When monoclinic As₄Hg₃O₈ (P2₁/c) is calculated with Meep, on r2SCAN+rVV10 with the gap of HSE06, the wire-grid polarizer extinction ratio at 193 nm is 38.8 dB and the WGP transmittance at 193 nm is 29 %.